Calculated properties

Compound & Method & Remark & Energy change on adsorbing an isolated atom on the surface (negative if bound) [eV] \\
\hline
single Mo adatom on Cu(100) with 0.25 ML Ni substituted into the top layer & DFT-PBEsol & the same calculation in r2SCAN+rVV10 missed its lab check on metal adatoms; functionals disagree on its spin; the added element's arrangement is assumed & -3.674 \\